Computed values

| formula | space group | functional | remark | highest Γ-point phonon frequency [1/cm] |
|---|---|---|---|---|
| ordered FeSe1.5S0.5 | Pm, No. 6 | r²SCAN | without LO-TO splitting | 369 |
| ErMoO4Br | P-1, No. 2 | r²SCAN | without LO-TO splitting | 967 |